First-principles data

monoclinic HfO2, Ti-for-Hf substitution, charge -2, spin 1, about C1 symmetry, nucleus: Hf with 7 O at 2.06 to 2.25 Å, 4.02 Å from the atom with the most spin by DD-PBE0 on HSE06 geometries (remark: hardly checked against measurements for such a metal; the isotropic part lacks core polarization) -> isotropic hyperfine coupling constant of ¹⁷⁷Hf 2.34 MHz, dipolar ¹⁷⁷Hf hyperfine coupling constant T (A∥ = a_iso + 2T) 0.19 MHz